- thermally driven ALD of RhAl by alternating exposure of the mixed aluminum/rhodium-terminated RhAl(110) surface to Rh(CH₂CHCH₂)₃ and then Al(CH₃CH(CH₂)CH₃)3, doses: 10 Pa for 2 s then 100 Pa for 10 s, with 5 s purges: a mean-field microkinetic model on rev-vdW-DF2 (worse than guessing on published processes) (remark: this model missed its lab check; the model has no sink for the precursor's carbon, so any that stays limits growth; the cycles deposit an excess of the co-reactant's metal, with solid C favoured; the co-reactant alone keeps depositing its own metal) net Al growth per cycle (300 °C) 92 atoms/nm², net Rh growth per cycle (300 °C) 0.00 atoms/nm², net Al growth per cycle (400 °C) 1500 atoms/nm², net Rh growth per cycle (400 °C) 0.00 atoms/nm²